Calculated properties

hybrid DFT (HSE06) predicts that a nanosheet of MoO3 has a calculated band gap of 3.14 eV.

RPBE predicts that Ni2GeSi (space group Pmc21) (+4.5% shear, axes [010] and [001]) has a density of states within about 0.2 eV of the Fermi level of 0.321 states/eV per atom, an energy relative to the unstrained cell of 8.883 meV/atom and a shear stress of 4.810 GPa.

AM05 predicts that NbP (space group Fm-3m) (remark: doubtful) has a density of states within about 0.2 eV of the Fermi level of 0.713 states/eV per atom and a mean Fermi velocity of 6.867 10⁵ m/s.

DFT (LDA) gives a sheet of GeBiInTe4 (remark: doubtful) a hole mass (harmonic mean over directions) of 0.303 m_e.

DFT-PBEsol gives a nanosheet of TiSe2 a work function of 5.34 eV.

DFT (r2SCAN) predicts that a nanosheet of Zr2S3Se (constrained to the Mo2S3Se lattice) has a calculated band gap of 0.00 eV.

DFT (r2SCAN) predicts that a nanosheet of C (remark: doubtful) has a work function of 4.27 eV.

DFT (r2SCAN) predicts that a nanosheet of V2S3Se has a net moment of 0.33 μB per atom.